Within PBE0, the lanthanum–copper complex (La(Al)–Cuᵢ) in alpha-aluminum(III) oxide [R3̄c] (remark: La_Al–Cu_i(+4) may not be converged) is found to have a transition level above valence band (+4/+3) of 0.39 eV.

A substitutional nitrogen impurity at the oxygen site (NO) in Sr₆TiO₈ [Fm3̄m] (24e (0.2, 0, 0)) was studied in HSE06 (remark: further charges may be stable), where its transition level above valence band (+3/0) equals 1.78 eV, its transition level below conduction band (+3/0) equals 2.97 eV, its transition level above valence band (0/-1) equals 1.79 eV and its transition level below conduction band (0/-1) equals 2.96 eV.

Interstitial Mg in MgTeO4 [P2/c] was studied in HSE06 (remark: further charges may be stable), where its transition level above valence band (+2/0) equals 2.76 eV and its transition level below conduction band (+2/0) equals 0.86 eV.

A substitutional germanium impurity at the phosphorus site (GeP) in AsP₅ [Cm] (Wyckoff position 2a (0.04, 0, 0.49)) was studied in r²SCAN+rVV10 with HSE06 band edges, where its transition level above valence band (0/-1) equals 0.05 eV and its transition level below conduction band (0/-1) equals 0.72 eV.